Computed values

[r2SCAN+D4] tetradymite (Bi2Te2S) [R-3m]: static dielectric constant = 60.5